DFT results

Within PBEsol, RuNi₅Co₂Ge₂Si₆ in P1 is found to have a volume of 11.5 Å³/atom.

Within PBEsol, Fe2Co2Al7 in C2/m is found to have a volume of 12.9 Å³/atom.